Simulation summary

When SrPbTi2O6 (P4/mmm) (at 12 GPa) is calculated with DFT (PBEsol), the hole mass (harmonic mean over directions) is 0.803 m_e. When CsVAs2O8 (C2/m) is calculated with PBE+U, the energy of formation is -1.93 eV per atom. When L10 NiFe (uniaxially strained by +1.5% along [001], zero transverse strain) is calculated with DFT (PBE), the mean distance to the nearest neighbour is 2.515 Å, the shortest distance from Ni to its first shell of neighbours is 2.515 Å and the longest distance from Ni to its first shell of neighbours is 2.541 Å. We ran PW91 on V9Zr (P-6m2) (remark: doubtful: it includes the strain energy of another functional's geometry) and found that its energy of formation is 0.34 eV per atom. When Zn3Cd4SeTe6 (Cm) is calculated with DFT (PBEsol), the density is 5.797 g/cm³, the mean distance to the nearest neighbour is 2.643 Å, the lattice constant a is 14.65 Å, the lattice constant b is 4.412 Å, the lattice constant c is 13.27 Å and the β of the conventional cell is 95.86 °. When Sn3S4Se2 (P3m1) is calculated with PET-MAD-S 1.6+D3(BJ) (machine-learned potential), the shear modulus (Hill average) is 21.59 GPa, the Young's modulus (Hill average) is 54.72 GPa, the energy relative to the P-3m1 order with 17% unlike pairs is 3.022 meV/atom and the Poisson's ratio (Hill average) is 0.267. We ran DFT (PBEsol) on HgCd3S2Se2 (P3m1) and found that its volume is 26.7 Å³ per atom. When ordered Co2Ge0.5Si0.5 (Pmc2_1) (FM state) is calculated with rVV10 (remark: doubtful: it includes the strain energy of another functional's geometry), the energy of formation is -0.21 eV per atom. We ran PET-OMat-S (machine-learned potential) on Ti2Si3C3Sn2 (R3m) and found that its volume is 15.7 Å³ per atom. We ran WC on Mn5Co3 (Im-3m) (remark: doubtful) and found that its net moment is 1.67 μB per atom. When Li2PbO2 (C2/c) is calculated with DFT (PBE), the volume is 15.1 Å³ per atom. We ran hybrid DFT (HSE06) on Pb2BiVO6 (P4/mmm) (remark: not the ground state) and found that its net moment is 0.11 μB per atom.